Calculations on copper(I) perrhenate (CuReO4) (Cmcm, No. 63) with r2SCAN yield a temperature derivative of the energy gap near 300 K at constant lattice parameters, from r2SCAN lattice dynamics of -0.203 meV/K.

With r2SCAN, we obtain for KLiAgSbS4 (I-4, No. 82) a temperature derivative of the energy gap near 300 K at constant lattice parameters, from r2SCAN lattice dynamics of -0.938 meV/K.